Simulation summary

rutile GeO2 in P42/mnm, neutral Ge vacancy, 24-atom cell; LDA (remark: doubtful: the moment doesn't fit the electron count, so bands are partly filled on this k-mesh); total magnetic moment per cell: 3.639 Bohr magnetons; maximum local spin moment: 0.475 Bohr magnetons
trigonal CsInMoWO₈ in P3m1, neutral cesium self-interstitial (Csᵢ), 36-atom supercell; PBEsol; total magnetic moment per cell: 0.999 Bohr magnetons; maximum local spin moment: 0.300 Bohr magnetons
monoclinic GaAlO₃ in Cm, lead at the aluminum position (Pb_Al) (4-fold site), with 16.7% lead; PBEsol (remark: doubtful: the moment doesn't fit the electron count, so bands are partly filled on this k-mesh); total magnetic moment per cell: 0.715 Bohr magnetons; maximum local spin moment: 0.157 Bohr magnetons
β-Li₃N, neutral hydrogen interstitial (Hᵢ), 24-atom supercell; PBE+D3(BJ) (remark: doubtful: the moment doesn't fit the electron count, so bands are partly filled on this k-mesh); total magnetic moment per cell: 0.577 Bohr magnetons; maximum local spin moment: 0.117 Bohr magnetons